Relaxed structures from a DFT study of these cases:
- an O vacancy with added 2 H near the interface of amorphous SiO2 on amorphous InGaZnO4 (model 2)
- an O vacancy near the interface of amorphous SiO2 on amorphous InGaZnO4 (model 2)

They can include metastable forms and reference structures, such as a clean host or a free molecule. Learned potentials proposed many of the starting structures, and made any amorphous part.

A periodic cell (Ga20In20O149Si35Zn20, charge +2), relaxed in r2SCAN:
244
Lattice="11 0 0 0 11 0 0 0 26.7144" pbc="T T T"
O 4.552 3.201 0.033
Zn 8.733 1.345 0.11
O 3.581 9.031 0.124
O 1.17 6.985 0.151
O 6.727 1.44 0.298
In 10.665 9.18 0.327
Zn 10.737 3.438 0.581
O 7.052 3.95 0.595
O 6.59 6.902 0.736
O 6.547 9.54 0.71
Ga 2.549 10.369 0.898
O 9.37 10.725 0.962
Zn 5.617 0.189 1.242
Zn 2.723 7.671 1.256
O 3.759 0.53 1.515
Zn 2.724 2.179 1.613
O 9.345 2.516 1.628
Zn 0.078 6.086 1.611
O 3.851 6.227 1.636
O 1.293 9.271 1.735
O 9.113 5.603 1.841
O 0.966 4.324 1.887
O 9.613 8.24 2
In 8.029 9.716 2.299
Zn 10.186 0.867 2.385
O 1.054 1.39 2.567
In 5.608 6.763 2.573
In 8.042 3.726 2.722
O 3.335 3.243 3.037
In 2.836 5.248 3.12
Ga 8.762 6.961 3.084
O 3.426 8.865 3.127
O 1.139 6.837 3.231
O 6.195 10.718 3.181
O 7.194 8.014 3.35
O 6.791 5.257 3.477
Ga 1.593 8.659 3.545
O 8.874 0.118 3.692
O 6.688 2.405 3.7
In 0.587 3.223 3.658
Ga 4.58 10.109 3.848
Zn 4.801 2.528 4.003
O 9.678 3.85 4.124
Zn 1.752 0.682 4.302
O 4.421 6.298 4.365
O 3.711 0.657 4.482
Ga 7.321 0.921 4.577
O 0.855 9.933 4.664
O 9.444 6.852 4.788
O 1.806 4.634 4.947
Ga 5.972 5.2 5.155
O 0.503 1.88 5.304
In 0.457 6.295 5.292
Zn 6.926 8.603 5.285
O 5.007 9.062 5.354
Zn 9.928 10.926 5.44
O 4.741 3.855 5.591
Ga 3.879 7.614 5.599
O 1.987 7.791 5.62
O 8.617 1.355 6.005
O 6.75 6.732 5.992
O 8.458 9.503 6.03
O 6.213 0.537 6.067
In 9.543 3.195 6.087
O 7.631 4.344 6.22
Ga 3.021 3.985 6.317
Ga 8.54 6.068 6.303
Ga 1.225 9.444 6.547
In 4.223 0.538 6.553
O 10.25 5.272 6.663
O 2.772 2.195 6.815
O 4.312 6.719 7.146
O 2.915 9.96 7.142
O 0.147 10.91 7.051
Ga 0.921 1.588 7.297
Zn 7.621 0.431 7.473
O 10.932 8.329 7.483
Zn 6.593 3.598 7.643
Ga 9.096 8.796 7.568
O 2.169 4.91 7.742
O 10.692 2.893 7.834
Zn 6.158 6.919 7.957
O 8.425 7.09 7.975
Zn 0.249 4.675 8.334
O 4.86 3.64 8.426
Ga 3.129 6.303 8.448
O 4.61 0.584 8.641
O 7.317 2.043 8.725
Zn 3.396 2.345 8.845
O 8.305 9.968 8.802
O 6.879 5.296 9.006
O 5.591 8.504 8.972
In 3.782 9.572 9.015
O 1.713 1.398 9.065
O 2.286 7.816 9.101
Ga 0.45 7.752 9.201
O 10.617 6.15 9.458
Ga 8.643 5.898 9.599
Ga 8.567 2.546 10.027
Ga 5.374 4.559 9.996
O 4.13 5.963 9.96
O 9.927 1.347 10.15
In 5.696 1.378 10.21
Zn 9.595 10.488 10.196
O 9.139 4.233 10.41
Ga 0.659 1.873 10.457
In 6.946 8.874 10.466
O 10.966 9.032 10.489
O 4.173 2.899 10.723
O 3.36 10.298 10.893
O 1.116 3.611 10.956
O 8.15 7.071 10.992
O 5.955 10.614 11.332
O 7.379 2.024 11.393
Ga 3.984 6.874 11.555
Ga 2.824 3.698 11.696
O 8.518 9.713 11.695
In 1.529 9.909 11.684
Zn 10.548 4.585 11.811
O 5.968 4.763 11.753
O 0.914 0.918 12.024
O 5.536 7.849 12.004
In 9.729 8.026 12.249
O 2.826 8.091 12.303
O 3.064 5.462 12.366
O 10.897 6.339 12.435
In 7.405 0.274 12.743
In 4.384 9.691 12.714
Zn 6.868 3.369 12.785
In 6.95 6.308 12.756
Zn 1.511 6.884 13.213
O 0.415 8.936 13.333
O 2.784 3.11 13.42
O 10.422 3.435 13.608
O 8.128 4.647 13.606
O 6.082 1.925 13.71
O 2.522 10.407 13.725
In 0.978 1.987 13.816
O 8.354 7.468 13.816
O 9.03 0.618 13.872
O 5.725 10.484 14.139
In 3.541 4.85 14.333
O 5.353 6.066 14.321
Si 1.247 9.776 14.482
Si 9.246 3.988 14.618
Si 5.61 0.946 14.903
O 0.25 10.977 14.972
O 2.231 6.367 15.069
Si 9.602 10.888 15.162
O 9.058 9.386 15.331
O 4.119 1.26 15.425
Si 8.261 7.997 15.355
O 8.395 2.887 15.451
Si 5.378 7.07 15.623
O 4.113 8.085 15.561
O 1.637 2.394 15.682
O 6.67 8.008 15.683
O 1.568 8.834 15.736
O 9.9 4.921 15.795
Si 2.612 7.644 16.035
O 6.657 1.038 16.144
Si 3.124 2.265 16.19
O 3.932 3.8 16.169
O 9.263 0.659 16.53
Si 8.068 1.743 16.544
O 8.903 7.133 16.53
O 5.174 6.049 16.871
Si 9.41 5.728 17.126
Si 4.698 4.61 17.429
O 2.623 7.424 17.617
O 3.075 1.887 17.735
O 5.934 3.736 17.907
O 8.222 4.965 17.917
O 8.058 2.327 18.043
O 10.537 6.075 18.227
O 0.668 0.726 18.449
Si 7.425 3.714 18.555
O 3.632 4.777 18.601
Si 1.925 1.72 18.842
Si 2.59 7.86 19.18
O 1.316 3.152 19.271
O 9.779 9.725 19.329
O 2.988 9.404 19.438
Si 10.799 10.979 19.611
O 1.128 7.495 19.736
Si 10.855 6.511 19.763
O 2.795 1.036 20.027
O 3.64 6.974 20.014
Si 3.792 5.38 20.108
O 7.378 3.733 20.164
O 9.904 1.08 20.419
O 9.708 7.386 20.52
Si 2.519 10.526 20.525
O 0.136 5.135 20.59
O 5.262 5.136 20.644
O 0.924 10.383 20.63
Si 1.244 3.954 20.674
Si 9.27 8.937 20.697
O 2.67 4.656 21.007
O 7.687 8.967 21.098
Si 6.492 4.403 21.35
O 0.974 2.822 21.798
Si 9.366 0.554 21.861
O 9.807 9.944 21.924
O 7.747 0.48 21.997
O 3.185 10.388 21.964
O 7.355 5.53 22.096
Si 7.234 9.954 22.333
O 5.876 3.298 22.356
O 5.645 9.832 22.434
O 9.987 1.53 22.988
Si 4.362 10.595 23.023
Si 0.42 2.265 23.189
O 4.789 1.112 23.351
O 9.51 4.893 23.397
Si 8.192 5.855 23.428
O 8.853 7.348 23.439
Si 5.227 2.63 23.656
O 7.84 9.664 23.83
O 1.316 1.197 24.044
O 3.845 3.342 24.207
O 0.471 3.512 24.217
O 0.731 6.078 24.406
O 3.822 9.904 24.386
Si 10.658 4.863 24.503
Si 8.857 8.583 24.483
O 7.333 5.592 24.745
O 6.305 2.779 24.869
O 2.974 7.38 24.923
O 10.273 9.07 25.045
O 5.503 8.149 25.341
Si 3.956 8.608 25.31
Si 1.871 6.35 25.509
Si 1.054 1.272 25.648
Si 3.307 3.511 25.714
O 2.599 4.939 25.914
O 8.121 8.052 25.881
O 10.073 4.847 26.041
O 10.614 1.833 26.115
O 2.222 2.352 26.268
O 1.317 10.843 26.349
Si 6.161 2.883 26.486
Si 6.619 8.221 26.5
In 8.111 5.611 26.613
